First-principles data

Q: What does PBEsol+SOC give for V2Pt [Fmmm] (at the lattice parameters of V2Ni)?
A: The calculated bandgap is 0.0 eV.